Computed values

We ran HSE06 on r²SCAN+rVV10 geometries on a free-standing (001) film of 6 cation layers cut from monoclinic (P21/c) HfO2 (with 2 × (O replaced by NH) on each face per 26 Å² cell) (remark: not checked against measurements; sensitive to the arrangement of H; the k-mesh can miss a band edge) and found that its electron affinity (from the bulk band edge, mean of both faces) is 0.81 eV. We ran one-shot HSE06 on r²SCAN+rVV10 orbitals and geometries on a freestanding (-111)-oriented monoclinic Hf<sub>0.5</sub>Zr<sub>0.5</sub>O<sub>2</sub> (P21/c) thin film with a thickness of 4 cation layers (alternating Hf/Zr atomic layers, clean surfaces) (remark: not checked against measurements; the k-mesh can miss a band edge) and found that its electron affinity (from the bulk band edge, mean of both faces) is 2.50 eV. We ran one-shot HSE06 on r²SCAN+rVV10 orbitals and geometries on a freestanding (-111)-oriented monoclinic ZrO<sub>2</sub> (P21/c) thin film with a thickness of 5 cation layers (each surface carrying 3 added HCl per 44 Å²) (remark: not checked against measurements; sensitive to the arrangement of H; the k-mesh can miss a band edge) and found that its electron affinity (from the bulk band edge, mean of both faces) is 4.19 eV.